Calculated properties

- YAg2 in I4/mmm, Ta substituting for Y, 1 in 9: LDA a 3.609 Å, cell length c 8.930 Å, doped-site bond distance d_avg, averaged over the 10 nearest neighbours 2.877 Å, relative change in volume per atom -2.020 %
- C15 ZrMo2 in Fd-3m, Ta replacing Zr (Ta_Zr), 1 out of 8: r2SCAN a 7.575 Å, doped-site bond distance d_avg, averaged over the 16 nearest neighbours 3.159 Å, relative change in volume per atom -0.849 %
- RuOCl2, isolated sheet, biaxially strained in-plane by -1%: PBE a 3.532 Å, lattice parameter b 3.637 Å, thickness excluding van der Waals radii 3.260 Å
- CaHfCu7Hg3 in Pm, Ag replacing Cu (Ag_Cu) (site 1 of 7), with 7.14% silver: PBEsol a 5.002 Å, lattice parameter b 4.144 Å, cell length c 9.665 Å, doped-site bond distance d_avg, averaged over the 10 nearest neighbours 2.747 Å, relative change in volume per atom 1.896 %
- Si4CGe3 in R3m, Al replacing Si (Al_Si) (site 1 of 4), with 6.25% aluminum: r2SCAN a 3.722 Å, cell length c 37.13 Å, doped-site bond distance d_avg, averaged over the 4 nearest neighbours 2.382 Å, relative change in volume per atom 0.345 %
- SnGeSeTe in R3m, I replacing Se (I_Se), with 14.3% iodine: PBEsol a 4.175 Å, cell length c 21.63 Å, doped-site bond distance d_avg, averaged over the 6 nearest neighbours 3.176 Å, relative change in volume per atom 3.774 %
- SiZrO4 in I-4m2, Ti substituting for Zr, under -3.6% of biaxial strain in the (001) plane (on the ordered crystal's own axes), 1 in 5: PBE a 3.618 Å, cell length c 10.14 Å, doped-site bond distance d_avg, averaged over the 4 nearest neighbours 1.871 Å, relative change in volume per atom -1.640 %
- PtPdSi2 in Pmn21: PBE a 3.563 Å, lattice parameter b 5.631 Å, cell length c 6.086 Å, crystallographic density D_x 9.728 g/cm3, mean nearest-neighbour distance 2.449 Å, smallest interatomic separation 2.439 Å